According to PBEsol, Mo2ZrO8 [Pmn21, no. 31] ((001)-plane biaxial strain: +0.8%) has an energy difference ΔE with respect to the unstrained lattice of 0.792 meV per atom and an average of the two in-plane principal stresses (tension taken as positive) of 0.866 GPa.

At the r2SCAN level, ordered GaMo0.5W0.5O4F [P-4m2, no. 115] (uniaxial strain ε = -1.6% along [100]) shows an energy difference ΔE with respect to the unstrained lattice of 1.999 meV per atom and a uniaxial stress σ (positive in tension) of -3.036 GPa.

According to PET-OMat-S (machine-learned potential), V2Ni [Fmmm] (+2% biaxial strain in the (010) plane, other dimensions held) has an energy difference ΔE with respect to the unstrained lattice of 12.69 meV per atom and an average of the two in-plane principal stresses (tension taken as positive) of 7.720 GPa.

According to r²SCAN+D3(BJ), ScIn3AlN5 [R3m] (+3% uniaxial strain along [1-100]) has an energy difference ΔE with respect to the unstrained lattice of 6.452 meV per atom and a uniaxial stress σ (positive in tension) of 4.940 GPa.

At the r2SCAN level, Cu2HgSnS4 [I-42m] (-2% uniaxial strain along [110]) shows an energy difference ΔE with respect to the unstrained lattice of 1.967 meV per atom and a uniaxial stress σ (positive in tension) of -1.472 GPa.

At the spline MEAM (force field) level, bct Si [I4/mmm, no. 139] (uniaxial strain ε = +1.5% along [001]) shows an energy difference ΔE with respect to the unstrained lattice of 2.282 meV per atom and a uniaxial stress σ (positive in tension) of 2.320 GPa.

According to r2SCAN, SnSi5 [I-4m2, no. 119] (+3.6% uniaxial deformation along [110], cell otherwise fixed) has an energy difference ΔE with respect to the unstrained lattice of 12.52 meV per atom and a uniaxial stress σ (positive in tension) of 4.942 GPa.

According to vdW-DF-cx, φ-In2Ag ((110)-plane biaxial strain: -4.5%) (remark: doubtful) has an energy difference ΔE with respect to the unstrained lattice of 21.00 meV per atom.

At the r2SCAN level, Nb2SnO6 [C2/c, no. 15] (uniaxial strain ε = -1.2% along [100]) shows an energy difference ΔE with respect to the unstrained lattice of 0.851 meV per atom and a uniaxial stress σ (positive in tension) of -1.738 GPa.

At the PET-MAD-S 1.6+D3(BJ) (machine-learned potential) level, Zr2PbGeS6Se2 [Cm] (+1% biaxial strain in the (100) plane, other dimensions held) shows an energy difference ΔE with respect to the unstrained lattice of 1.310 meV per atom and an average of the two in-plane principal stresses (tension taken as positive) of 0.856 GPa.

According to SevenNet-l3i5 (machine-learned potential), Hf2S [P63/mmc, no. 194] (uniaxial strain ε = -1.2% along [11-20]) has an energy difference ΔE with respect to the unstrained lattice of 1.068 meV per atom and a uniaxial stress σ (positive in tension) of -1.443 GPa.

According to LDA, GaN (sheared by +3% between the [0001] and [1-100] axes) has an energy difference ΔE with respect to the unstrained lattice of 2.927 meV per atom and a tangential stress of 2.716 GPa.

According to HSE06, SnZnCu2SeTe3 [Cm, no. 8] ((001)-plane biaxial strain: +2%) has an energy difference ΔE with respect to the unstrained lattice of 4.381 meV per atom and an average of the two in-plane principal stresses (tension taken as positive) of 1.247 GPa.

At the non-SCC DFTB (tight binding) level, 15R-SiC ((11-20)-plane biaxial strain: +0.8%) shows an energy difference ΔE with respect to the unstrained lattice of 2.037 meV per atom and an average of the two in-plane principal stresses (tension taken as positive) of 3.751 GPa.

According to HSE03, B4N2PAs [P3m1, no. 156] (sheared by +0.75% between the [11-20] and [0001] axes) has an energy difference ΔE with respect to the unstrained lattice of 0.254 meV per atom and a tangential stress of 1.188 GPa.

According to rev-vdW-DF2, AlB2N3 [Cm, no. 8] (uniaxial strain ε = -3% along [100]) has an energy difference ΔE with respect to the unstrained lattice of 6.279 meV per atom and a uniaxial stress σ (positive in tension) of -7.579 GPa.

According to r2SCAN, Si2CN4 [Aea2, no. 41] (sheared by +0.75% between the [001] and [100] axes) has an energy difference ΔE with respect to the unstrained lattice of 0.206 meV per atom and a tangential stress of 0.666 GPa.

According to r²SCAN-L, ordered Hf0.5Zr0.5O2 [Cmmm, no. 65] ((100)-plane biaxial strain: +1.5%) has an energy difference ΔE with respect to the unstrained lattice of 8.816 meV per atom and an average of the two in-plane principal stresses (tension taken as positive) of 7.802 GPa.

According to LDA, BiRbK2F6 [R3, no. 146] ((11-20)-plane biaxial strain: +3%) has an energy difference ΔE with respect to the unstrained lattice of 3.512 meV per atom and an average of the two in-plane principal stresses (tension taken as positive) of 0.942 GPa.

At the r²SCAN+D3(BJ) level, BaSeSO6 [R3] (+1.6% biaxial strain in the (0001) plane, other dimensions held) shows an energy difference ΔE with respect to the unstrained lattice of 1.759 meV per atom and an average of the two in-plane principal stresses (tension taken as positive) of 0.839 GPa.

According to r2SCAN, Ba2ZnWO6 [Fm-3m] (+3.6% biaxial strain in the (110) plane, other dimensions held) has an energy difference ΔE with respect to the unstrained lattice of 32.50 meV per atom and an average of the two in-plane principal stresses (tension taken as positive) of 9.793 GPa.

At the rev-vdW-DF2 level, 1T-SnSSe (uniaxial strain ε = +2% along [11-20]) shows an energy difference ΔE with respect to the unstrained lattice of 2.805 meV per atom and a uniaxial stress σ (positive in tension) of 1.786 GPa.

According to MACE-MPA-0 (machine-learned potential), Cu3Ti-type SnCu3 (sheared by +1.5% between the [010] and [100] axes) has an energy difference ΔE with respect to the unstrained lattice of 0.410 meV per atom and a tangential stress of 0.607 GPa.

At the r2SCAN level, Hf3ZrO8 [P-4m2] (-1.5% biaxial strain in the (100) plane) shows an energy difference ΔE with respect to the unstrained lattice of 4.934 meV per atom and an average of the two in-plane principal stresses (tension taken as positive) of -4.876 GPa.